DFT results

## MnPd2Pt9 [P4/mmm]
r2SCAN meta-GGA results
magnitude of the spin contribution to the manganese magnetic moment in the presence of SOC: 4.06 μB
spin contribution to the total magnetic moment with SOC: 4.79 μB per formula unit

## FrZnAmSe3 (francium zinc americium selenide) [Cmcm]
r2SCAN+rVV10 results
magnitude of the spin contribution to the americium magnetic moment in the presence of SOC: 5.78 μB
spin contribution to the total magnetic moment with SOC: 5.85 μB per formula unit

## GeLi2NpSe4 [P2/m]
r2SCAN meta-GGA results
magnitude of the spin contribution to the neptunium magnetic moment in the presence of SOC: 2.91 μB

## intermetallic Fe2Ni3Ir2 [C2/m]
r2SCAN meta-GGA results
magnitude of the spin contribution to the iron magnetic moment in the presence of SOC: 3.06 μB
magnitude of the spin contribution to the nickel magnetic moment in the presence of SOC: 0.80 μB
magnitude of the spin contribution to the iridium magnetic moment in the presence of SOC: 0.24 μB
spin contribution to the total magnetic moment with SOC: 8.60 μB per formula unit

## KPu3Cl8 (potassium plutonium chloride) [Pm-3m]
r2SCAN+rVV10 results
magnitude of the spin contribution to the plutonium magnetic moment in the presence of SOC: 5.16 μB
spin contribution to the total magnetic moment with SOC: 16.60 μB per formula unit

## AgBi6O4(AsO4)4 [P-1]
r2SCAN meta-GGA results
magnitude of the spin contribution to the silver magnetic moment in the presence of SOC: 0.46 μB
spin contribution to the total magnetic moment with SOC: 0.99 μB per formula unit

## SnV2O6 (tin vanadium oxide) [C2/m]
r2SCAN meta-GGA results
magnitude of the spin contribution to the vanadium magnetic moment in the presence of SOC: 0.76 μB
spin contribution to the total magnetic moment with SOC: 2.00 μB per formula unit

## CsPuO4 [P21/c]
r2SCAN+U results
magnitude of the spin contribution to the plutonium magnetic moment in the presence of SOC: 0.93 μB

## TlPbCo2Br8 [R-3]
r2SCAN+U+rVV10 results
magnitude of the spin contribution to the cobalt magnetic moment in the presence of SOC: 2.58 μB
spin contribution to the total magnetic moment with SOC: 6.38 μB per formula unit

## Br6Co7O12Te4 [C2/c]
r2SCAN+U results
magnitude of the spin contribution to the cobalt magnetic moment in the presence of SOC: 2.54 μB
spin contribution to the total magnetic moment with SOC: 3.00 μB per formula unit

## MnAl2I6Br2 [C2/m]
r2SCAN+U+rVV10 results
magnitude of the spin contribution to the manganese magnetic moment in the presence of SOC: 4.59 μB

## Li6Np2O7 (lithium neptunium oxide) [P-1]
r2SCAN+U results
magnitude of the spin contribution to the neptunium magnetic moment in the presence of SOC: 2.41 μB

## Ac4CuO7 (actinium copper oxide) [C2/m]
r2SCAN meta-GGA results
magnitude of the spin contribution to the copper magnetic moment in the presence of SOC: 0.42 μB

## Ba2BiNpO6 [C2/m]
r2SCAN meta-GGA results
magnitude of the spin contribution to the neptunium magnetic moment in the presence of SOC: 1.71 μB

## Nb2VSn [Ama2]
r2SCAN meta-GGA results
magnitude of the spin contribution to the vanadium magnetic moment in the presence of SOC: 1.33 μB

## intermetallic Rh5Pt12Ag [C2/m]
r2SCAN meta-GGA results
magnitude of the spin contribution to the rhodium magnetic moment in the presence of SOC: 0.81 μB
magnitude of the spin contribution to the platinum magnetic moment in the presence of SOC: 0.27 μB
spin contribution to the total magnetic moment with SOC: 7.10 μB per formula unit